Simulation summary

Crystal & Space group & Case & Functional & Remark & Result \\
\hline
Zr₅BN₄ & I4/m, No. 87 & - & r2SCAN & - & cell volume per atom 12.5 Å³/atom \\
Cs₄Cu₄MgCoScF₂₄ & P2/m, No. 10 & - & r2SCAN+U & the magnetic order is undecided & magnetization M 0.11 Bohr magnetons per atom \\
MnAl₃Ge & P-1, No. 2 & - & r2SCAN & - & magnetization M 0.00 Bohr magnetons per atom \\
Nb₂VMn₆ & Cm, No. 8 & (101) surface plane & r2SCAN & - & surface energy γ 1.99 J m-2 \\